| formula | symmetry | case | method | result |
|---|---|---|---|---|
| TiSiTa2C4 | P2/m | - | HSEsol | DOS near E_F (about ±0.2 eV) 0.256 states/eV per atom |
| NbAuPd | No. 67 | - | HSE06 hybrid DFT | DOS near E_F (about ±0.2 eV) 0.459 states/eV per atom |
| In5Sn | No. 65 | - | HSE06 hybrid DFT | DOS near E_F (about ±0.2 eV) 0.414 states/eV per atom |
| Mg3Sc2Fe | No. 123 | - | r2SCAN meta-GGA | DOS near E_F (about ±0.2 eV) 0.405 states/eV per atom |
| Y4FeRuNi2 | No. 139 | biaxial ε_∥ = -1.5%, (110) plane | r2SCAN+rVV10 | DOS near E_F (about ±0.2 eV) 0.382 states/eV per atom; energy difference ΔE with respect to the unstrained lattice 5.593 meV per atom; ⟨σ_∥⟩ (tension positive) -3.243 GPa |
| Sc3Ir2Sn3 | P-62m | - | AM05 | DOS near E_F (about ±0.2 eV) 0.350 states/eV per atom |
| Ru2Pt3 | No. 166 | biaxial ε_∥ = +2.4%, (0001) plane | DFT-LDA | DOS near E_F (about ±0.2 eV) 1.176 states/eV per atom |
| HfZr2 | No. 191 | biaxially strained by -1.5% in the (0001) plane, cell otherwise fixed | TM | DOS near E_F (about ±0.2 eV) 0.715 states/eV per atom; average Fermi velocity 3.927 10⁵ m/s; energy difference ΔE with respect to the unstrained lattice 8.859 meV per atom; ⟨σ_∥⟩ (tension positive) -4.270 GPa |
| Rh3Zn5 | No. 65 | - | DFT (PBEsol) | DOS near E_F (about ±0.2 eV) 0.327 states/eV per atom; Hill-averaged shear modulus G_H 52.89 GPa; Young's modulus E in the Hill approximation 144.0 GPa; isotropic Poisson ratio (VRH) 0.362; longitudinal wave velocity of the polycrystalline aggregate 4.953 km/s; transverse acoustic velocity v_T in polycrystalline form 2.306 km/s |
| Ti2V2CN3 | No. 6 | - | r2SCAN meta-GGA | DOS near E_F (about ±0.2 eV) 0.345 states/eV per atom |
| Nb3RuCN3 | No. 6 | - | r2SCAN+SOC | DOS near E_F (about ±0.2 eV) 0.360 states/eV per atom |
| Heusler HfCo2Ga | - | - | HISS | DOS near E_F (about ±0.2 eV) 0.318 states/eV per atom; spin polarisation in the vicinity of the Fermi level -35.55 %; maximum spin magnetic moment on a single atom 1.792 μB |